Computed values

La3Pd4Sb4 in Immm, (107) surface
functional: RPBE
remark: on (107), with the saddle 0.02 eV below the gas
activation barrier Ea for dissociating gaseous H2O on the surface, calculated with the RPBE functional: 0.00 eV

K2NiF4-type Sr2VO4
functional: r2SCAN
elongation ratio of the Wulff shape: 1
Wulff shape flatness: 1.27
⟨γ⟩_Wulff: 0.94 J/m²
nanoparticle formation energy (size 5 nm): -2.942 eV/atom
sphericity of the Wulff shape: 0.91

CuCrAs2S6 in P21/c, no. 14
functional: r2SCAN+rVV10
calculated density: 3.66 g/cm^3
energy relative to competing phases: 137 meV per atom
energy of cohesion: 3.55 eV/atom

TaCo4Al3 in I4/mmm
functional: r2SCAN
V/N: 12.2 Å³/atom

CrAu4 intermetallic in I4/m, no. 87
functional: r2SCAN
modulus of rigidity: 38 GPa
elastic modulus: 104 GPa

CsSH in P21/m, no. 11
functional: r2SCAN+rVV10
V/N: 29.7 Å³/atom

LaCuO3 in R-3c, (10-14) surface
functional: r2SCAN
molecular H2 adsorption energy (DFT, r2SCAN): -0.09 eV

Cu8Mn7FeO16 in P-1
functional: r2SCAN+U
calculated density: 5.42 g/cm^3
energy relative to competing phases: 5 meV per atom

Na2ZnF4 (sodium zinc fluoride) in Pbam, no. 55, (1 1 1)-oriented surface
functional: r2SCAN
ionization potential: 6.94 eV

Ni15Zn4Ge in P4/mmm, (102) surface
functional: r2SCAN
surface energy: 2.33 J/m²

Co7Ge8TaTe8 in P1, no. 1
functional: r2SCAN
calculated density: 8.19 g/cm^3
energy of cohesion: 3.82 eV/atom
DOS at the Fermi level: 0.076 per eV per atom

chalcopyrite CuGaSe2 in I-42d, no. 122
functional: r2SCAN+rVV10
elongation ratio of the Wulff shape: 1.17
Wulff shape flatness: 1
percentage area of the main crystallographic form in the equilibrium habit: 45 %
⟨γ⟩_Wulff: 0.60 J/m²
nanoparticle formation energy (size 5 nm): -0.456 eV/atom
sphericity of the Wulff shape: 0.92